DFT results

compound; symmetry; system; theory; remark; result
trigonal C2MoNb2Ta; P3m1, No. 156; silicon-on-carbon substitution (next to 6 Nb), 1-in-8 replacement; PET-MAD-S 1.6 (machine-learned potential); -; substitution energy 3.39 eV
Nb6WPt; I4/mmm; neutral Pt-on-W antisite, 32-atom cell; HSE06; -; average DOS within approximately ±0.4 eV of the Fermi level 0.643 states/eV per atom
Ni7Zn3; C2/m; -; WC; -; "average DOS within approximately ±0.4 eV of the Fermi level 1.084 states/eV per atom; near-E_F spin polarization -23.53 %; largest on-site spin moment 0.314 μ_B"
MnGa3; P42/mnm; (100) surface, 6.2 Å film; HSE06; doubtful; workfunction 4.13 eV
V12GeAs3; Fm-3; -; r2SCAN; -; average volume per atom 13.1 Å3/atom
cubic Ge6Ir7Sc4; Im-3m, No. 229; zinc-on-germanium substitution, 1-in-12 replacement; PBEsol; -; substitution energy 1.14 eV
triclinic I10RuY6; P-1, No. 2; neutral interstitial oxygen atom, supercell size: 34 atoms; HSE06; doubtful: the cells may be in different spin or electronic states, so their differences needn't come from the stated change; "calculated largest eigenvalue gap in the neighborhood of the Fermi level 0.603 eV; calculated gap between the highest occupied and lowest unoccupied levels 0.603 eV"
tetragonal HgMgTe4Zn2; I-42m, No. 121; -; PBEsol; -; enthalpy of formation -0.43 eV/atom
monoclinic Ag2In3; C2/m, No. 12; -; HSE06; -; average DOS within approximately ±0.2 eV of the Fermi level 0.320 states/eV per atom
orthorhombic AlCoTi; Cmcm, No. 63; (010) face, 10.4 Å thick film; HSE12; doubtful: it includes the strain energy of another functional's geometry; surface formation energy 1.81 J/m^2
tetragonal MoPt4Rh4; I4/mmm, No. 139; (100) face, 12.2 Å thick film; r²SCAN+SOC; -; workfunction 5.07 eV
orthorhombic AgGa8Mg2; Cmmm, No. 65; tin-on-gallium substitution (site 3 of 3), 1-in-24 replacement; r2SCAN; -; "cell length a 5.806 Å; cell parameter along the b axis 5.838 Å; cell length c 12.06 Å; mean dopant–neighbour distance over the 10 closest atoms 2.994 Å; per-atom volume change ΔV/V_0 1.790 %"
tetragonal Al2Ni4ScTi; P4/mmm, No. 123; tantalum-on-titanium substitution, 1-in-4 replacement; PBEsol; -; average DOS within approximately ±0.4 eV of the Fermi level 0.668 states/eV per atom
orthorhombic As2GaIn; Amm2, No. 38; tin-on-arsenic substitution (next to 1 As and 5 In), 1-in-24 replacement; optPBE-vdW; doubtful: it includes the strain energy of another functional's geometry; substitution energy 0.29 eV
monoclinic Ge3Si3Ta2W; C2, No. 5; -; PBEsol; -; K_0 190 GPa
rhombohedral CoCu2Ni; R3m, No. 160; (11-20) face, 7.4 Å thick film; PBEsol; -; net spin moment 0.58 Bohr magnetons per atom
tetragonal GaNi2Ti; P4/mmm, No. 123; (110) face, 6.4 Å thick film; optPBE-vdW; -; workfunction 4.52 eV
trigonal Cr2Mo3N8W3; P3m1, No. 156; -; HSE06; -; average DOS within approximately ±0.4 eV of the Fermi level 0.331 states/eV per atom
rock-salt OSr; Fm-3m, No. 225; cerium-on-strontium substitution, 1-in-16 replacement; PBEsol; doubtful: the moment doesn't fit the electron count, so bands are partly filled on this k-mesh; "cell spin magnetic moment 1.78 μ_B; largest on-site spin moment 0.924 μ_B"
K2TlCl3; Immm; neutral K-on-Tl antisite, 30-atom cell; HSE06; -; "calculated largest eigenvalue gap in the neighborhood of the Fermi level 5.163 eV; calculated gap between the highest occupied and lowest unoccupied levels 5.163 eV"
SnGe3S2Se2; R3m; (11-20) surface, 9.8 Å film; PET-OMat-S (machine-learned potential); -; surface formation energy 0.28 J/m^2
tetragonal AlCCo2Ru; P4/mmm, No. 123; neutral carbon-site vacancy, supercell size: 30 atoms; PBEsol; -; "avg. 1NN radial relaxation around the defect (+ outward, − inward) -0.062 Å; largest atomic shift in the host crystal 0.138 Å"
trigonal CuMgSi; P31m, No. 157; neutral magnesium-site vacancy, supercell size: 27 atoms; r2SCAN; -; "avg. 1NN radial relaxation around the defect (+ outward, − inward) -0.046 Å; largest atomic shift in the host crystal 0.289 Å"
Y2CoRh3B4C2; C222; -; SevenNet-0 (machine-learned potential); -; average volume per atom 12.1 Å3/atom
tetragonal MoNTa; P4/nmm, No. 129; (110) face, 4.3 Å thick film; HSE12s; doubtful: it includes the strain energy of another functional's geometry; surface formation energy 2.58 J/m^2
trigonal CSc2; P-3m1, No. 164; silver-on-scandium substitution, 12.5% Ag doping; BEEF-vdW; -; average DOS within approximately ±0.4 eV of the Fermi level 0.558 states/eV per atom
monoclinic BaCF; C2/m, No. 12; (010) face, 6.5 Å thick film; r2SCAN; -; electron affinity χ 0.65 eV
cubic AsCs2F6Rb; Fm-3m, No. 225; (110) face, 10.0 Å thick film; HSE06; -; calculated band gap E_g 4.58 eV
SnGe3Si12; Cm; neutral Si interstitial, 48-atom cell; r2SCAN; -; largest atomic shift in the host crystal 2.033 Å
orthorhombic AlAsGa4Sb4; Imm2, No. 44; neutral gallium-site vacancy (site 1 of 4), pure-element reservoirs, 30-atom supercell; SOGGA; doubtful: it includes the strain energy of another functional's geometry; E_form 2.57 eV
cubic MnV3; Fm-3m, No. 225; (110) face, 6.1 Å thick film; MVS; -; workfunction 4.98 eV
rhombohedral Br12MoRb2W; R-3m, No. 166; -; BEEF-vdW; doubtful: the cells may be in different spin or electronic states, so their differences needn't come from the stated change; energy of mixing ΔE_mix (reference states: RbWBr6 and RbMoBr6, both in space group R-3m) -14.75 meV/atom